{"formula": "a-In–Ga–Zn–O with cation ratio In:Ga:Zn = 3:2:1", "case": "Ga atom (bonded to 4 O; to 5 O without the defect; 2.42 Å from the defect) at an O vacancy (charge +2; the missing O was bonded to 1 In, 2 Ga and 1 Zn; nearest metals In at 2.3 Å, Ga at 2.3 Å, Ga at 2.4 Å, Zn at 2.9 Å and Ga at 3.0 Å)", "xc": "DFT (r2SCAN)", "remark": "not checked against measurements; a learned potential made the glass; without the cell's charged background, about 0.2 eV higher per unit of positive charge; with the core hole its sign may differ", "ΔEB(Ga 1s, initial state) with respect to the pristine-film Ga average [eV]": 0.38, "defect-induced initial-state shift in the Ga 1s binding energy of the same atom [eV]": 0.27}
{"formula": "Ga₂O₃ in the amorphous state", "case": "Ga atom (bonded to 5 O; 3.96 Å from the defect) at an O vacancy (charge 0; the missing O was bonded to 3 Ga; nearest metals Ga at 1.7 Å, Ga at 1.7 Å, Ga at 2.1 Å, Ga at 3.1 Å and Ga at 3.2 Å)", "xc": "DFT (r2SCAN)", "remark": "not checked against measurements; a learned potential made the glass; with the core hole its sign may differ", "ΔEB(Ga 1s, initial state) with respect to the pristine-film Ga average [eV]": -0.11, "defect-induced initial-state shift in the Ga 1s binding energy of the same atom [eV]": -0.14}
{"formula": "amorphous Ga-Zn oxide (Ga:Zn = 2:1)", "case": "Ga atom (bonded to 4 O; 3.24 Å from the defect) at an O vacancy holding one H (charge +1; as H on metal; the missing O was bonded to 2 Ga and 1 Zn; nearest metals Zn at 1.9 Å, Ga at 2.0 Å, Ga at 2.5 Å, Ga at 3.1 Å and Ga at 3.2 Å)", "xc": "DFT (r2SCAN)", "remark": "not checked against measurements; a learned potential made the glass; without the cell's charged background, about 0.2 eV higher per unit of positive charge; with the core hole its sign may differ", "ΔEB(Ga 1s, initial state) with respect to the pristine-film Ga average [eV]": 0.03, "defect-induced initial-state shift in the Ga 1s binding energy of the same atom [eV]": 0.12}
{"formula": "amorphous Ga-Zn oxide (Ga:Zn = 1:1)", "case": "Ga atom (bonded to 4 O; 3.28 Å from the defect) at interstitial H (charge -1; as H on metal; nearest metals Zn at 1.6 Å, Zn at 1.8 Å, Ga at 2.9 Å, Zn at 3.2 Å and Zn at 3.3 Å)", "xc": "DFT (r2SCAN)", "remark": "not checked against measurements; a learned potential made the glass; usually not the lowest form at this charge; without the cell's charged background, about 0.2 eV higher per unit of positive charge; with the core hole its sign may differ", "ΔEB(Ga 1s, initial state) with respect to the pristine-film Ga average [eV]": -0.10, "defect-induced initial-state shift in the Ga 1s binding energy of the same atom [eV]": -0.03}
{"formula": "amorphous In-Ga oxide (In:Ga = 1:1)", "case": "Ga atom (bonded to 4 O; 3.45 Å from the defect) at an O vacancy holding one H (charge -1; as H on metal; the missing O was bonded to 2 In and 2 Ga; nearest metals Ga at 2.3 Å, In at 2.3 Å, Ga at 2.5 Å, In at 2.7 Å and Ga at 2.8 Å)", "xc": "DFT (r2SCAN)", "remark": "not checked against measurements; a learned potential made the glass; it may ionize in a larger cell; metals trap two of the electrons, and in HSE06 such forms are almost never as stable as charge +1; without the cell's charged background, about 0.2 eV higher per unit of positive charge; with the core hole its sign may differ", "ΔEB(Ga 1s, initial state) with respect to the pristine-film Ga average [eV]": 0.25, "defect-induced initial-state shift in the Ga 1s binding energy of the same atom [eV]": -0.06}
{"formula": "non-crystalline In-Ga oxide of metal composition In:Ga = 1:5", "case": "Ga atom (bonded to 4 O; 3.13 Å from the defect) at an O vacancy (charge 0; the missing O was bonded to 3 Ga; nearest metals Ga at 1.4 Å, Ga at 1.7 Å, Ga at 2.1 Å, Ga at 3.1 Å and Ga at 3.6 Å)", "xc": "DFT (r2SCAN)", "remark": "not checked against measurements; a learned potential made the glass; with the core hole its sign may differ", "ΔEB(Ga 1s, initial state) with respect to the pristine-film Ga average [eV]": 0.37, "defect-induced initial-state shift in the Ga 1s binding energy of the same atom [eV]": 0.02}
{"formula": "a-In–Ga–Zn–O with cation ratio In:Ga:Zn = 1:2:1", "case": "Ga atom (bonded to 4 O; 3.17 Å from the defect) at an O vacancy holding one H (charge -1; as H on metal; the missing O was bonded to 1 In, 1 Ga and 1 Zn; nearest metals Ga at 1.8 Å, Zn at 2.1 Å, In at 2.6 Å, Zn at 3.0 Å and Ga at 3.2 Å)", "xc": "DFT (r2SCAN)", "remark": "not checked against measurements; a learned potential made the glass; it may ionize in a larger cell; metals trap two of the electrons, and in HSE06 such forms are almost never as stable as charge +1; without the cell's charged background, about 0.2 eV higher per unit of positive charge; with the core hole its sign may differ", "ΔEB(Ga 1s, initial state) with respect to the pristine-film Ga average [eV]": 0.39, "defect-induced initial-state shift in the Ga 1s binding energy of the same atom [eV]": -0.03}
{"formula": "non-crystalline In-Ga oxide of metal composition In:Ga = 2:1", "case": "Ga atom (bonded to 5 O; 3.97 Å from the defect) at interstitial H (charge +1; as a hydroxyl; nearest metals In at 2.3 Å, In at 2.5 Å, In at 2.8 Å, In at 2.8 Å and In at 2.8 Å)", "xc": "DFT (r2SCAN)", "remark": "not checked against measurements; a learned potential made the glass; without the cell's charged background, about 0.2 eV higher per unit of positive charge; with the core hole its sign may differ", "ΔEB(Ga 1s, initial state) with respect to the pristine-film Ga average [eV]": 0.23, "defect-induced initial-state shift in the Ga 1s binding energy of the same atom [eV]": -0.02}
{"formula": "non-crystalline Ga-Zn oxide of metal composition Ga:Zn = 5:1", "case": "Ga atom (bonded to 4 O; 3.31 Å from the defect) at an O vacancy holding two H (charge 0; as two H on metals; the missing O was bonded to 2 Ga and 1 Zn; nearest metals Ga at 1.7 Å, Ga at 1.9 Å, Zn at 2.0 Å, Ga at 3.0 Å and Ga at 3.2 Å)", "xc": "DFT (r2SCAN)", "remark": "not checked against measurements; a learned potential made the glass; with the core hole its sign may differ", "ΔEB(Ga 1s, initial state) with respect to the pristine-film Ga average [eV]": 0.01, "defect-induced initial-state shift in the Ga 1s binding energy of the same atom [eV]": -0.14}
{"formula": "non-crystalline Ga-Zn oxide of metal composition Ga:Zn = 1:5", "case": "Ga atom (bonded to 4 O; 3.45 Å from the defect) at interstitial H (charge -1; as a hydroxyl; nearest metals Zn at 2.2 Å, Zn at 2.3 Å, Zn at 2.3 Å, Zn at 2.4 Å and Zn at 2.5 Å)", "xc": "DFT (r2SCAN)", "remark": "not checked against measurements; a learned potential made the glass; it may ionize in a larger cell; metals trap two of the electrons, and in HSE06 such forms are almost never as stable as charge +1; without the cell's charged background, about 0.2 eV higher per unit of positive charge; with the core hole its sign may differ", "ΔEB(Ga 1s, initial state) with respect to the pristine-film Ga average [eV]": -0.23, "defect-induced initial-state shift in the Ga 1s binding energy of the same atom [eV]": -0.12}
{"formula": "a-In–Ga–Zn–O with cation ratio In:Ga:Zn = 1:3:6", "case": "Ga atom (bonded to 4 O; 3.51 Å from the defect) at an O vacancy (charge +2; the missing O was bonded to 2 Ga and 1 Zn; nearest metals Ga at 1.6 Å, Ga at 2.0 Å, Zn at 2.4 Å, Ga at 3.3 Å and Zn at 3.3 Å)", "xc": "DFT (r2SCAN)", "remark": "not checked against measurements; a learned potential made the glass; includes a lasting rearrangement of the glass; without the cell's charged background, about 0.2 eV higher per unit of positive charge; with the core hole its sign may differ", "ΔEB(Ga 1s, initial state) with respect to the pristine-film Ga average [eV]": -0.49, "defect-induced initial-state shift in the Ga 1s binding energy of the same atom [eV]": 0.04}
{"formula": "non-crystalline In-Ga oxide of metal composition In:Ga = 1:2", "case": "Ga atom (neighbours O at 1.83, 1.83 and 1.84 Å; H at 1.60 Å; nearest metal Ga at 3.10 Å; 1.6 Å from the defect) at an O vacancy holding one H (charge +1; as H on metal; the missing O was bonded to 1 In and 2 Ga; nearest metals Ga at 1.7 Å, In at 2.0 Å, Ga at 2.6 Å, Ga at 3.3 Å and In at 3.4 Å)", "xc": "DFT (r2SCAN)", "remark": "not checked against measurements; a learned potential made the glass; without the cell's charged background, about 0.2 eV higher per unit of positive charge; with the core hole its sign may differ", "ΔEB(Ga 1s, initial state) with respect to the pristine-film Ga average [eV]": 0.32, "defect-induced initial-state shift in the Ga 1s binding energy of the same atom [eV]": 0.44}
{"formula": "a-In–Ga–Zn–O with cation ratio In:Ga:Zn = 2:1:1", "case": "Ga atom (neighbours O at 1.81, 1.83, 1.83 and 1.86 Å; nearest metal Zn at 2.75 Å), defect-free, quenched sample 8", "xc": "DFT (r2SCAN)", "remark": "not checked against measurements; a learned potential made the glass", "ΔEB(Ga 1s, initial state) with respect to the pristine-film Ga average [eV]": -0.48}
{"formula": "low-density a-InGaZnO₄ (ρ = 5.24 g/cm³)", "case": "Ga atom (bonded to 4 O; 3.69 Å from the defect) at interstitial H (charge +1; as a hydroxyl; nearest metals Zn at 2.5 Å, Zn at 2.6 Å, Ga at 3.3 Å, Zn at 3.4 Å and In at 3.4 Å)", "xc": "DFT (r2SCAN)", "remark": "not checked against measurements; a learned potential made the glass; includes a lasting rearrangement of the glass; without the cell's charged background, about 0.2 eV higher per unit of positive charge; with the core hole its sign may differ", "ΔEB(Ga 1s, initial state) with respect to the pristine-film Ga average [eV]": -0.16, "defect-induced initial-state shift in the Ga 1s binding energy of the same atom [eV]": -0.07}
{"formula": "a-In–Ga–Zn–O with cation ratio In:Ga:Zn = 1:3:2", "case": "Ga atom (neighbours O at 1.90, 1.95, 1.98 and 2.03 Å; H at 1.69 Å; nearest metal Zn at 2.82 Å; 1.69 Å from the defect) at an O vacancy with one H 3.9 Å away (charge -1; as H on metal; the missing O was bonded to 1 Ga and 3 Zn; the metals nearest to the vacant site are Ga at 1.6 Å, Zn at 1.6 Å, Ga at 2.0 Å, Ga at 3.2 Å and Ga at 3.3 Å)", "xc": "DFT (r2SCAN)", "remark": "not checked against measurements; a learned potential made the glass; it may ionize in a larger cell; metals trap two of the electrons, and in HSE06 such forms are almost never as stable as charge +1; without the cell's charged background, about 0.2 eV higher per unit of positive charge; with the core hole its sign may differ", "ΔEB(Ga 1s, initial state) with respect to the pristine-film Ga average [eV]": 0.26, "defect-induced initial-state shift in the Ga 1s binding energy of the same atom [eV]": 0.05}
{"formula": "a-In–Ga–Zn–O with cation ratio In:Ga:Zn = 2:3:1", "case": "Ga atom (bonded to 4 O; to 5 O without the defect; 2.66 Å from the defect) at an O vacancy holding two H (charge +2; as one H on metal and a hydroxyl; the missing O was bonded to 2 In and 2 Ga; nearest metals Ga at 1.9 Å, Ga at 2.4 Å, In at 2.5 Å, In at 3.0 Å and In at 3.4 Å)", "xc": "DFT (r2SCAN)", "remark": "not checked against measurements; a learned potential made the glass; without the cell's charged background, about 0.2 eV higher per unit of positive charge; with the core hole its sign may differ", "ΔEB(Ga 1s, initial state) with respect to the pristine-film Ga average [eV]": 0.61, "defect-induced initial-state shift in the Ga 1s binding energy of the same atom [eV]": 0.27}
{"formula": "amorphous In-Ga-Zn oxide (In:Ga:Zn = 1:4:1)", "case": "Ga atom (bonded to 4 O; 3.35 Å from the defect) at an O vacancy (charge 0; the missing O was bonded to 1 In and 2 Ga; nearest metals Ga at 1.3 Å, In at 1.9 Å, Ga at 2.0 Å, Zn at 3.3 Å and Ga at 3.4 Å)", "xc": "DFT (r2SCAN)", "remark": "not checked against measurements; a learned potential made the glass; with the core hole its sign may differ", "ΔEB(Ga 1s, initial state) with respect to the pristine-film Ga average [eV]": -0.19, "defect-induced initial-state shift in the Ga 1s binding energy of the same atom [eV]": -0.04}
{"formula": "a-In–Ga–Zn–O with cation ratio In:Ga:Zn = 2:1:3", "case": "Ga atom (bonded to 4 O; 3.93 Å from the defect) at an O vacancy (charge 0; the missing O was bonded to 2 In, 1 Ga and 1 Zn; nearest metals In at 1.7 Å, Zn at 1.9 Å, Ga at 2.1 Å, In at 2.7 Å and Zn at 3.7 Å)", "xc": "DFT (r2SCAN)", "remark": "not checked against measurements; a learned potential made the glass; with the core hole its sign may differ", "ΔEB(Ga 1s, initial state) with respect to the pristine-film Ga average [eV]": 0.12, "defect-induced initial-state shift in the Ga 1s binding energy of the same atom [eV]": 0.09}
{"formula": "a-In–Ga–Zn–O with cation ratio In:Ga:Zn = 5:1:3", "case": "Ga atom (bonded to 4 O; 2.71 Å from the defect) at interstitial H (charge -1; as a hydroxyl; nearest metals Zn at 2.6 Å, In at 2.6 Å, Ga at 2.6 Å, Zn at 2.6 Å and Ga at 2.7 Å)", "xc": "DFT (r2SCAN)", "remark": "not checked against measurements; a learned potential made the glass; it may ionize in a larger cell; metals trap two of the electrons, and in HSE06 such forms are almost never as stable as charge +1; includes a lasting rearrangement of the glass; without the cell's charged background, about 0.2 eV higher per unit of positive charge; with the core hole its sign may differ", "ΔEB(Ga 1s, initial state) with respect to the pristine-film Ga average [eV]": 0.08, "defect-induced initial-state shift in the Ga 1s binding energy of the same atom [eV]": -0.03}
{"formula": "a-In–Ga–Zn–O with cation ratio In:Ga:Zn = 2:1:2", "case": "Ga atom (bonded to 4 O; 3.84 Å from the defect) at two interstitial H from a split H2 (charge 0; as one H on metal and a hydroxyl; the metals nearest to either H are In at 1.9 Å, Zn at 2.4 Å, Zn at 2.4 Å, Zn at 2.5 Å and Zn at 2.5 Å)", "xc": "DFT (r2SCAN)", "remark": "not checked against measurements; a learned potential made the glass; with the core hole its sign may differ", "ΔEB(Ga 1s, initial state) with respect to the pristine-film Ga average [eV]": 0.12, "defect-induced initial-state shift in the Ga 1s binding energy of the same atom [eV]": 0.00}
{"formula": "a-In–Ga–Zn–O with cation ratio In:Ga:Zn = 3:1:1", "case": "Ga atom (bonded to 4 O; 3.91 Å from the defect) at interstitial H (charge -1; as H on metal; nearest metals In at 1.7 Å, Ga at 2.4 Å, Ga at 2.9 Å, In at 2.9 Å and In at 3.2 Å)", "xc": "DFT (r2SCAN)", "remark": "not checked against measurements; a learned potential made the glass; usually not the lowest form at this charge; without the cell's charged background, about 0.2 eV higher per unit of positive charge; with the core hole its sign may differ", "ΔEB(Ga 1s, initial state) with respect to the pristine-film Ga average [eV]": -0.19, "defect-induced initial-state shift in the Ga 1s binding energy of the same atom [eV]": 0.07}